Computed values

At the ωB97M-V//r²SCAN+rVV10 with a CCSD(T) cluster correction level, the etch step (*Ge)(*Si)(*SiH)SiF + HF(g) → (*Ge)(*Si)SiF2 + *SiH2 (HF breaking the Si-Si dimer bond; Ge in place of one of the site's Si neighbours) on Si(100)-(2×1), with one H on each dimer atom (1.18 nm² cell) (remark: r2SCAN+rVV10 missed its lab check on barriers) shows an activation barrier (from the adsorbed state) of 1.76 eV, a transition-state energy (relative to the separated reactants) of 1.41 eV and a reverse barrier of 2.98 eV. At the optB88-vdW//r²SCAN+rVV10 level, the reaction HCOOH → O2CH* + H* (by O-H scission, opening one of the surface's Si-O bonds) on a-SiO2 with a surface OH coverage of 4.1 per nm² (1.45 nm² cell) (remark: r2SCAN+rVV10 missed its lab check on barriers; a lower path may exist; one patch of a glass that a learned potential made; the slab has a lower form) shows an activation barrier (from the adsorbed state) of 1.18 eV and a transition-state energy (relative to the separated reactants) of 0.24 eV. According to rev-vdW-DF2//r²SCAN+rVV10, the reaction NH2* + BuCCH → C6H9* + NH3 (BuCCH = 1-hexyne) on amorphous Si3N4 with 4.3×10¹⁴ cm⁻² NH2 and 4.3×10¹⁴ cm⁻² NH (1.16 nm² cell) (remark: r2SCAN+rVV10 missed its lab check on barriers; its edge-sharing tetrahedra may be unusually reactive; one patch of a glass that a learned potential made; the slab has a lower form) has an activation barrier (from the adsorbed state) of 1.86 eV and a transition-state energy (relative to the separated reactants) of 1.15 eV. At the HSE06-D3(BJ)//r²SCAN+rVV10 level, the etch step (*Ge)2(*GeH)Si(OH) + HCl(g) → (*Ge)2(*GeH)SiCl + H2O(g) (HCl replacing OH) on Si0.5Ge0.5(100) surface with OH on the Si atom and H on the Ge atom of every dimer, on alternating sides of the dimer row (at the Si that starts bonded to O at 1.66, Ge at 2.39, Ge at 2.39 and Ge at 2.46 Å, whose 1.66 Å bond breaks, 1.22 nm² cell) (remark: r2SCAN+rVV10 missed its lab check on barriers; one random arrangement of the alloy) shows an activation barrier (from the adsorbed state) of 0.80 eV, a transition-state energy (relative to the separated reactants) of 0.33 eV and a reverse barrier (from the adsorbed products) of 1.03 eV.